Simulation summary

* amorphous In-Ga oxide (In:Ga = 1:5), O atom (bonded to 2 In and 2 Ga at 1.87 to 2.43 Å), defect-free, quenched sample 7: r2SCAN with semicore states (remark: such values missed their lab check; a learned potential made the glass) quadrupole coupling C_Q of ¹⁷O 2.29 MHz